La₄O₅Te in I4̄, #82 (gap: HSE06) was studied in the Bethe-Salpeter equation (on r2SCAN's bands, from HSE06's gap), where its photon energy of the first bright exciton (counted from HSE06's gap) equals 2.71 eV. Cs2InGaF6 in Fm-3m (gap: HSE06) was studied in the Bethe-Salpeter equation (on r2SCAN's bands, from HSE06's gap), where its photon energy of the first bright exciton (counted from HSE06's gap) equals 4.08 eV.